Calculated properties

## amorphous indium-gallium oxide (2:1 In:Ga), O atom (bonded to 1 In and 2 Ga; 2.88 Å from the defect) at an O vacancy holding one H (charge +1; as H on metal; the missing O was bonded to 2 In and 2 Ga; nearest metals Ga at 1.8 Å, In at 2.2 Å, Ga at 2.3 Å, In at 2.4 Å and Ga at 3.4 Å)
LAK on r2SCAN geometries results
remark: such values missed their lab check; a learned potential made the glass; the structure isn't a minimum in HSE06; the sign means little, as η is near 1
C_Q (e²qQ/h) of ¹⁷O: 4.69 MHz

## amorphous indium-gallium oxide (1:5 In:Ga), O atom (bonded to 3 Ga; 2.57 Å from the defect) at interstitial H (charge -1; as H on metal; nearest metals Ga at 1.6 Å, In at 2.1 Å, Ga at 3.0 Å, Ga at 3.0 Å and Ga at 3.3 Å)
r2SCAN meta-GGA results
remark: such values missed their lab check; a learned potential made the glass; usually not the lowest form at this charge
C_Q (e²qQ/h) of ¹⁷O: 4.17 MHz
quadrupole asymmetry parameter η: 0.59

## a-InGaZnO (In:Ga:Zn = 2:1:2), O atom (bonded to 3 In and 1 Zn; 3.07 Å from the defect) at interstitial H (charge -1; as a hydroxyl; nearest metals In at 2.6 Å, Zn at 2.6 Å, Zn at 2.6 Å, In at 2.7 Å and In at 2.8 Å)
HSE06 on r2SCAN geometries results
remark: such values missed their lab check; a learned potential made the glass; it may ionize in a larger cell; metals trap two of the electrons, and in HSE06 such forms are almost never as stable as charge +1
C_Q (e²qQ/h) of ¹⁷O: -2.77 MHz

## amorphous indium-zinc oxide (1:3 In:Zn), O atom (of a hydroxyl; neighbours Zn at 2.04 Å (which has 5 O), Zn at 2.10 Å (4 O), Zn at 2.15 Å (4 O), In at 2.63 Å (4 O); H at 0.988 Å; 0.99 Å from the defect) at interstitial H (charge -1; as a hydroxyl; nearest metals Zn at 2.3 Å, Zn at 2.4 Å, Zn at 2.5 Å, Zn at 2.5 Å and Zn at 2.5 Å)
HSE06 on r2SCAN geometries results
remark: such values missed their lab check; a learned potential made the glass; it may ionize in a larger cell; metals trap two of the electrons, and in HSE06 such forms are almost never as stable as charge +1
C_Q (e²qQ/h) of ¹⁷O: -4.80 MHz
quadrupole asymmetry parameter η: 0.24

## amorphous Ga-Zn oxide (Ga:Zn = 1:5), O atom (bonded to 1 Ga and 2 Zn; 3.06 Å from the defect) at an O vacancy (charge +2; the missing O was bonded to 1 Ga and 3 Zn; nearest metals Zn at 2.0 Å, Zn at 2.4 Å, Zn at 2.6 Å, Ga at 2.6 Å and Zn at 3.0 Å)
r2SCAN meta-GGA results
remark: such values missed their lab check; a learned potential made the glass
C_Q (e²qQ/h) of ¹⁷O: 2.78 MHz
quadrupole asymmetry parameter η: 0.62

## In$_{2}$O$_{3}$ in the amorphous phase, O atom (bonded to 4 In; 3.20 Å from the defect) at interstitial H (charge -1; as a hydroxyl; nearest metals In at 2.5 Å, In at 2.6 Å, In at 2.6 Å, In at 2.7 Å and In at 3.0 Å)
HSE06 on r2SCAN geometries results
remark: such values missed their lab check; a learned potential made the glass; it may ionize in a larger cell; metals trap two of the electrons, and in HSE06 such forms are almost never as stable as charge +1; includes a lasting rearrangement of the glass
C_Q (e²qQ/h) of ¹⁷O: 1.23 MHz

## amorphous indium-gallium oxide (3:1 In:Ga), O atom (bonded to 4 In; 3.41 Å from the defect) at interstitial H (charge +1; as a hydroxyl; nearest metals In at 2.6 Å, Ga at 2.6 Å, Ga at 2.7 Å, In at 2.9 Å and In at 2.9 Å)
r2SCAN meta-GGA results
remark: such values missed their lab check; a learned potential made the glass
C_Q (e²qQ/h) of ¹⁷O: -1.92 MHz
quadrupole asymmetry parameter η: 0.20

## a-InGaZnO (In:Ga:Zn = 1:3:2), O atom (bonded to 1 Ga and 3 Zn; 3.06 Å from the defect) at an O vacancy holding one H (charge -1; as H on metal; the missing O was bonded to 2 Ga and 1 Zn; nearest metals Ga at 1.5 Å, Ga at 1.6 Å, Zn at 2.0 Å, Ga at 3.5 Å and Zn at 3.5 Å)
HSE06 on r2SCAN geometries results
remark: such values missed their lab check; a learned potential made the glass; metals trap two of the electrons, and in HSE06 such forms are almost never as stable as charge +1; the sign means little, as η is near 1
C_Q (e²qQ/h) of ¹⁷O: 2.93 MHz

## a-InGaZnO (In:Ga:Zn = 1:4:1), O atom (bonded to 3 Ga and 1 Zn; 2.77 Å from the defect) at an O vacancy with one H 2.0 Å away (charge -1; as H on metal; the missing O was bonded to 1 In and 2 Ga; the metals nearest to the vacant site are Ga at 1.5 Å, In at 1.6 Å, Ga at 2.3 Å, Ga at 3.3 Å and Zn at 3.6 Å)
HSE06 on r2SCAN geometries results
remark: such values missed their lab check; a learned potential made the glass; metals trap two of the electrons, and in HSE06 such forms are almost never as stable as charge +1
C_Q (e²qQ/h) of ¹⁷O: -3.46 MHz

## amorphous In-Zn oxide (In:Zn = 1:1), O atom (bonded to 3 In and 1 Zn; 2.69 Å from the defect) at an O vacancy (charge 0; the missing O was bonded to 2 In and 2 Zn; nearest metals In at 1.7 Å, In at 2.0 Å, Zn at 2.1 Å, Zn at 2.5 Å and In at 3.6 Å)
HSE06 on r2SCAN geometries results
remark: such values missed their lab check; a learned potential made the glass
C_Q (e²qQ/h) of ¹⁷O: -1.72 MHz

## amorphous gallium-zinc oxide (1:1 Ga:Zn), O atom (bonded to 2 Ga and 2 Zn at 1.90 to 2.14 Å), undefected host, quenched structure no. 7
r2SCAN with semicore states results
remark: such values missed their lab check; a learned potential made the glass
C_Q (e²qQ/h) of ¹⁷O: 2.63 MHz

## a-InGaZnO (In:Ga:Zn = 2:3:1), O atom (bonded to 2 In and 1 Ga at 1.84 to 2.10 Å), undefected host, quenched structure no. 6
LAK on r2SCAN geometries results
remark: such values missed their lab check; a learned potential made the glass
C_Q (e²qQ/h) of ¹⁷O: 4.66 MHz

## a-InGaZnO (In:Ga:Zn = 3:2:1), O atom (bonded to 2 In, 1 Ga and 1 Zn at 2.01 to 2.11 Å), undefected host, quenched structure no. 7
LAK on r2SCAN geometries results
remark: such values missed their lab check; a learned potential made the glass
C_Q (e²qQ/h) of ¹⁷O: 2.28 MHz

## amorphous indium-gallium oxide (1:1 In:Ga), O atom (bonded to 1 In and 2 Ga; 2.67 Å from the defect) at an O vacancy (charge 0; the missing O was bonded to 1 In and 2 Ga; nearest metals In at 1.5 Å, Ga at 1.8 Å, Ga at 2.5 Å, Ga at 3.0 Å and Ga at 3.6 Å)
r2SCAN meta-GGA results
remark: such values missed their lab check; a learned potential made the glass
C_Q (e²qQ/h) of ¹⁷O: 5.92 MHz
quadrupole asymmetry parameter η: 0.39

## a-InGaZnO (In:Ga:Zn = 5:1:6), O atom (bonded to 3 In and 1 Zn; 3.90 Å from the defect) at an O vacancy holding one H (charge +1; as H on metal; the missing O was bonded to 4 Zn; nearest metals Zn at 1.9 Å, Zn at 1.9 Å, Zn at 1.9 Å, Zn at 2.2 Å and Ga at 3.4 Å)
HSE06 on r2SCAN geometries results
remark: such values missed their lab check; a learned potential made the glass
C_Q (e²qQ/h) of ¹⁷O: 2.00 MHz

## amorphous indium-zinc oxide (1:2 In:Zn), O atom (bonded to 2 In and 1 Zn; 3.76 Å from the defect) at an O vacancy holding two H (charge 0; as two H on metals; the missing O was bonded to 2 In and 2 Zn; nearest metals In at 2.1 Å, Zn at 2.2 Å, Zn at 2.4 Å, In at 2.8 Å and Zn at 3.0 Å)
r2SCAN meta-GGA results
remark: such values missed their lab check; a learned potential made the glass; includes a lasting rearrangement of the glass
C_Q (e²qQ/h) of ¹⁷O: 3.29 MHz
quadrupole asymmetry parameter η: 0.77